* the gas-phase dissociative ionization e⁻ + InMe(OMe) → In(OMe)⁺ + CH3 + 2 e⁻: CCSD(T)//ωB97X-D3(BJ) (remark: not checked against measurements) thermochemical threshold E_th(0 K) 8.98 eV
* gas-phase dissociative electron attachment e⁻ + InMe2(SiCl3) → InMe2⁻ + SiCl3: B2GP-PLYP-D3(BJ)//ωB97X-D3(BJ) (remark: not checked against measurements) thermochemical threshold E_th(0 K) 1.61 eV